Simulation summary

Crystal  System  Method  Remark  Result
2-atom Ni cluster on CH3-terminated Si(111), with one CH3 per top-layer Si atom  most stable configuration found, no reaction with the surface  rev-vdW-DF2  the same calculation in r2SCAN+rVV10 missed its lab check; may include a change of the surface itself; an atom lies within the surface; the program warned about an electronic state  average binding energy per atom of the supported cluster, free-atom reference (positive = bound) 3.37 eV
Ru_6 supported on hydroxylated α-Al2O3 (0001) with 15.3 bridging OH/nm²  most stable configuration found, no reaction with the surface  HSE06+D3(BJ)//r²SCAN+rVV10  the same calculation in r2SCAN+rVV10 missed its lab check; the program warned about an electronic state  average binding energy per atom of the supported cluster, free-atom reference (positive = bound) 3.04 eV; ΔE of fission into supported clusters of size 4 and 2 4.14 eV
a 6-atom Rh cluster on a free monolayer of MoS2, with one top S in 16 missing  lowest form found, unreacted with the surface  HSE06+D3(BJ)//r²SCAN+rVV10  the same calculation in r2SCAN+rVV10 missed its lab check; rests on an intact structure that is metastable against reacting with the surface; the program warned about an electronic state  average binding energy per atom of the supported cluster, free-atom reference (positive = bound) 3.70 eV